Simulation summary

Formula, Space group, Case, Method, E_ads(H) on an anion [eV]
MgZnNiTi3O9, P3, (0001) surface, r²SCAN+U, 0.93